crystal & space group & system & functional & remark & result \\
\hline
In$_{2}$Au$_{2}$Ca & - & (100)-oriented film, around 9 Å in thickness, indices relative to the ordered structure's axes, outermost In exchanged for Si & DFT-r2SCAN & - & density of states within about 0.2 eV of the Fermi level 0.432 states/eV per atom \\
GaInAg$_{2}$Sr & Imm2, #44 & (010) slab, film thickness 8.9 Å & DFT-r2SCAN & doubtful & density of states within about 0.2 eV of the Fermi level 0.357 states/eV per atom \\
TaMoSi & P-62m & - & r²SCAN+SOC & - & density of states within about 0.2 eV of the Fermi level 0.320 states/eV per atom \\
Mo$_{3}$V & Fm-3m, #225 & (110) slab, film thickness 4.4 Å & r²SCAN+SOC & - & density of states within about 0.2 eV of the Fermi level 1.182 states/eV per atom \\
LaCa$_{5}$N$_{4}$ & C2/m, #12 & - & r²SCAN+SOC & - & density of states within about 0.2 eV of the Fermi level 0.211 states/eV per atom \\
Al$_{5}$Pd$_{2}$Zr & - & (100)-oriented film, around 10 Å in thickness, indices relative to the ordered structure's axes, outermost Al exchanged for In & DFT-r2SCAN & doubtful & density of states within about 0.2 eV of the Fermi level 0.388 states/eV per atom \\
ScLa$_{4}$ & I4/mmm, #139 & (110) slab, film thickness 10.2 Å & DFT-HSE06 & - & density of states within about 0.2 eV of the Fermi level 1.209 states/eV per atom \\
ordered Ta$_{1.5}$Nb$_{1.5}$Pt & R32, #155 & (10-10) slab, film thickness 10.5 Å & DFT-HSE06 & - & density of states within about 0.2 eV of the Fermi level 0.731 states/eV per atom \\
RhLa$_{2}$ & R-3m, #166 & (11-20) slab, film thickness 6.4 Å & r²SCAN+SOC & - & density of states within about 0.2 eV of the Fermi level 1.090 states/eV per atom \\
Cu$_{3}$SrGe$_{2}$ & C2/m, #12 & (110) slab, film thickness 7.8 Å & DFT-HSE06 & - & density of states within about 0.2 eV of the Fermi level 0.306 states/eV per atom \\
Ru$_{5}$Mo$_{2}$ & R-3m, #166 & - & EV93 & - & density of states within about 0.2 eV of the Fermi level 1.175 states/eV per atom \\
GaRh$_{2}$V & P4/mmm, #123 & (110) slab, film thickness 7.9 Å & DFT-r2SCAN & - & density of states within about 0.2 eV of the Fermi level 0.787 states/eV per atom \\
RhNb$_{2}$ & I4/mcm, #140 & (100) slab, film thickness 9.3 Å & DFT-HSE06 & - & density of states within about 0.2 eV of the Fermi level 0.861 states/eV per atom \\
YbAl2Ge2 & P-3m1 & - & DFT-PBEsol & - & density of states within about 0.2 eV of the Fermi level 1.452 states/eV per atom \\
Cu$_{2}$RhBa & R-3m, #166 & (11-20) slab, film thickness 8.5 Å & rev-vdW-DF2 & - & density of states within about 0.2 eV of the Fermi level 0.560 states/eV per atom \\
MoV$_{4}$ & R-3m, #166 & (0001) slab, film thickness 13.0 Å & DFT-HSE06 & - & density of states within about 0.2 eV of the Fermi level 1.001 states/eV per atom \\
Y$_{2}$Ge$_{3}$ & Immm, #71 & (001) slab, film thickness 12.5 Å & r²SCAN+SOC & - & density of states within about 0.2 eV of the Fermi level 0.594 states/eV per atom \\
Ni$_{3}$GeSi$_{2}$ & P2$_{1}$/m, #11 & (100) slab, film thickness 11.4 Å & OFR2 & - & density of states within about 0.2 eV of the Fermi level 0.357 states/eV per atom \\
CrW$_{4}$Ta$_{3}$ & P4/mmm, #123 & (110) slab, film thickness 11.1 Å & DFT-HSE06 & - & density of states within about 0.2 eV of the Fermi level 0.561 states/eV per atom \\
YCu2Zn & Pnma & (100) surface, 3.4 Å film & DFT (LDA) & doubtful & density of states within about 0.2 eV of the Fermi level 0.647 states/eV per atom \\
NiMoB$_{2}$ & - & (001)-oriented film, thickness: approx. 13 Å, indexing: ordered cell & rev-vdW-DF2 & - & density of states within about 0.2 eV of the Fermi level 0.322 states/eV per atom \\
CrZn4 & - & (110) film, about 13 Å thick ({210} on the underlying cubic axes) & DFT-HSE06 & - & density of states within about 0.2 eV of the Fermi level 0.233 states/eV per atom; spin polarisation near the Fermi level -18.76 % \\
In$_{8}$Ag$_{3}$Au & Pm-3m, #221 & (111) slab, film thickness 3.8 Å & r²SCAN+SOC & doubtful & density of states within about 0.2 eV of the Fermi level 0.533 states/eV per atom \\
NiPd$_{4}$ & I4/mmm, #139 & - & vdW-DF-cx & - & density of states within about 0.2 eV of the Fermi level 1.756 states/eV per atom; spin polarisation near the Fermi level -36.74 %; largest spin moment on one atom 0.842 μB \\